Simulation summary

When Na2ReBr6 [R-3] is calculated with r2SCAN+rVV10 shifted to the HSE06 gap, the refractive index perpendicular to the c axis at 589 nm is 2.09 and the index of refraction along c at a wavelength of 589 nm is 2.10.
When KLaPdO3 [C2/m] is calculated with r2SCAN shifted to the HSE06 gap, the principal index of refraction at λ = 589 nm with vibration direction 4° from c is 2.03, the principal refractive index at 589 nm (axis close to the bc-plane normal) is 2.30 and the real part of the refractive index for E ∥ b at 589 nm is 2.42.
When monoclinic TlLiP$_{2}$O$_{7}$ [P2$_{1}$, No. 4] is calculated with r2SCAN shifted to the HSE06 gap, the principal index of refraction at λ = 589 nm with vibration direction 33° from c is 1.69, the n (λ = 589 nm, E at 13° to a) is 1.71 and the real part of the refractive index for E ∥ b at 589 nm is 1.73.
We ran r2SCAN+U shifted to the HSE06 gap on monoclinic Mn$_{2}$LiO$_{4}$ [C2/m, No. 12] and found that its n (λ = 589 nm, E at 52° to a) is 2.29, its principal index of refraction at λ = 589 nm with vibration direction 19° from c is 2.42 and its real part of the refractive index for E ∥ b at 589 nm is 2.48.
When monoclinic C$_{12}$H$_{16}$O$_{2}$ [P2$_{1}$/c, No. 14] is calculated with r2SCAN+rVV10 shifted to the HSE06 gap, the real part of the refractive index for E ∥ b at 589 nm is 1.65, the principal index of refraction at λ = 589 nm with vibration direction 22° from c is 1.66 and the n (λ = 589 nm, E at 58° to a) is 1.69.
When trigonal OsNiRaO$_{6}$ [P312, No. 149] is calculated with r2SCAN+U shifted to the HSE06 gap, the refractive index perpendicular to the c axis at 589 nm is 2.73 and the index of refraction along c at a wavelength of 589 nm is 2.70.
We ran r2SCAN+U+rVV10 shifted to the HSE06 gap on triclinic Fe$_{2}$LiRbCl$_{6}$ [P1, No. 1] and found that its 589 nm refractive index along an indicatrix axis inclined at 28° to b is 1.72, its principal index of refraction at λ = 589 nm with vibration direction 36° from c is 1.73 and its n (λ = 589 nm, E at 39° to a) is 1.75.
When monoclinic C$_{26}$H$_{38}$N$_{6}$Ni [C2/m, No. 12] is calculated with r2SCAN+rVV10 shifted to the HSE06 gap, the real part of the refractive index for E ∥ b at 589 nm is 1.64, the principal index of refraction at λ = 589 nm with vibration direction 18° from c is 1.66 and the n (λ = 589 nm, E at 27° to a) is 1.70.